r2SCAN+rVV10 gives the reaction OctSH → C8H17S* + H* (by C-H scission; OctSH = 1-octanethiol) on bare W(110) (1.48 nm² cell) (remark: this method missed its lab check on barriers; crowded by its periodic images) an energy barrier with respect to the adsorbed state of 0.83 eV and a ΔE_TS (vs. separated reactants) of -1.77 eV.
r2SCAN+rVV10 gives the reaction AsH3(g) → AsH2* + H* (dissociative adsorption) at the two atoms of one dimer (bare Ge and bare Ge) on clean Ge(001)-2×1, strained by +1.5% in its plane (2.64 nm² cell) (remark: this method missed its lab check on barriers) an activation energy with respect to the adsorbed reactant of 0.67 eV, a relative energy of the transition state (zero = separated reactants) of -0.14 eV and a reverse barrier height E_b,rev of 1.63 eV.
r2SCAN+rVV10 predicts that the etch step (*Si)2SiF2 + HF(g) → (*Si)SiF3 + *SiH (HF breaking the Si-Si back bond; once the site has reacted with 1 HF) on (100)-oriented Si0.5Ge0.5 with a 2×1 surface whose dimer atoms each carry one H (central Si, starting bonds to F/F/Si/Si = 1.60/1.61/2.34/2.35 Å, dissociation of the 2.35 Å bond, 1.22 nm² per cell) (remark: this method missed its lab check on barriers; a lower path may exist; one random arrangement of the alloy) has a reaction barrier measured from the adsorbed initial state of 1.53 eV, a transition state energy E_TS referenced to the free reactants of 1.21 eV and a back-reaction barrier of 2.51 eV.
rev-vdW-DF2//r2SCAN+rVV10 gives the etch step (*O)2SiF2 + HF(g) → (*O)SiF3 + *OH (HF breaking the Si-O back bond; once the site has reacted with 1 HF) on SiO2 (amorphous, free surface OH: 1.4 nm⁻²) (site: Si, initial bonds: F 1.58 Å, F 1.58 Å, O 1.59 Å, O 1.60 Å, bond broken: 1.60 Å, cell area: 1.45 nm²) (remark: r2SCAN+rVV10 missed its lab check on barriers; one patch of a glass that a learned potential made; one site of one small amorphous model; the surface is metastable, as it has a lower form) a reaction barrier measured from the adsorbed initial state of 0.89 eV, a transition state energy E_TS referenced to the free reactants of 0.46 eV and a back-reaction barrier of 0.79 eV.
HSE06-D3(BJ)//r2SCAN+rVV10 with a ωB97M-V cluster correction predicts that the reaction GeCl2(g) → GeCl2* (addition to dangling bonds; the Ge atom bridges the two sites) at two bonded surface atoms (bare Si and bare Si) on otherwise H-passivated Si(110) surface (cell cross-section 1.25 nm² parallel to the surface) (remark: r2SCAN+rVV10 missed its lab check on barriers; a barrierless path may exist; a lower path may exist) has an activation energy with respect to the adsorbed reactant of 0.08 eV, a relative energy of the transition state (zero = separated reactants) of -0.70 eV and a reverse barrier height E_b,rev of 0.56 eV.
HSE06-D3(BJ)//r2SCAN+rVV10 gives the reaction C2F3O2* + H* → CF3COOH at a full inhibitor layer of CF3COOH (bound by CF3COOH + OH* → C2O2F3* + H2O; 4.2 per nm²) on amorphous HfO2 with 6.7 OH per nm² (1.19 nm² cell) (remark: r2SCAN+rVV10 missed its lab check on layers' densities and losses; one patch of a glass that a learned potential made) an E_a of 1.59 eV and a reaction energy ΔE, products fully separated of 1.50 eV.
optB88-vdW//r2SCAN+rVV10 gives the reaction BuSH → SBu* + H* (by S-H scission; BuSH = butanethiol) on amorphous Ta2O5 with 4.7 OH per 100 Å² of surface (cell footprint 1.27 nm²) (remark: r2SCAN+rVV10 missed its lab check on barriers; one patch of a glass that a learned potential made; the slab has a lower form) an energy barrier with respect to the adsorbed state of 0.82 eV and a ΔE_TS (vs. separated reactants) of -0.59 eV.
RPBE//r2SCAN+rVV10 predicts that the reaction BH3(g) → BH2* + H* (dissociative adsorption; BH2 goes to the Sn atom and H to the Ge atom) at the two atoms of one dimer (bare Ge and bare Sn) on clean (001) surface of germanium with 2×1 periodicity (cell cross-section 2.56 nm² parallel to the surface) (remark: r2SCAN+rVV10 missed its lab check on barriers; the adsorbed state is at another site) has an activation energy with respect to the adsorbed reactant of 0.46 eV.